Calculated properties

Q: What does r²SCAN give for the (010) surface of SrCaMgTeO6 (space group Pc)?
A: The surface formation energy is 1.36 J/m2.

Task: estimate the r2SCAN+rVV10 result for the (0001) surface of B12Li2Ti5 (space group R-3m).
Answer: surface formation energy 0.30 J/m2

Task: estimate the r2SCAN+rVV10 result for the (100) surface of Sc2Se4Zn (space group Fd-3m).
Answer: surface formation energy 0.71 J/m2

Q: What does r²SCAN give for the (100) surface of Ta4NiRuC (space group F-43m)?
A: The surface formation energy is 3.20 J/m2.

Q: What does r²SCAN give for the (02-1) surface of Cd5CuMg17S24Tl (space group P1)?
A: The surface formation energy is 0.61 J/m2.

Q: What does r²SCAN give for the (0001) surface of Os3Ir (space group P63/mmc)?
A: The surface formation energy is 2.98 J/m2.

Q: What does r²SCAN give for the (100) surface of CaLa2S4 (space group I-42d)?
A: The surface formation energy is 0.68 J/m2.

Task: estimate the r2SCAN+rVV10 result for the (100) surface of ZnTe (space group F-43m).
Answer: surface formation energy 0.57 J/m2
In experiments on ZnTe (F-43m), the surface energy is 0.56 J/m² ((110) face, fracture energy, fracture experiments).

Task: estimate the r²SCAN result for the (010) surface of AgLuS2 (space group Pnma).
Answer: surface formation energy 0.65 J/m2

Q: What does r²SCAN give for the (011) surface of NbO6RbTe (space group Imma) (remark: may be polar)?
A: The surface formation energy is 1.09 J/m2.

Q: What does r²SCAN give for the (116) surface of Zr2ZnGa5 (space group I-4m2)?
A: The surface formation energy is 1.33 J/m2.

Q: What does r2SCAN+U+rVV10 give for the (001) surface of H17Mn4O23P9 (space group P1)?
A: The surface formation energy is 0.06 J/m2.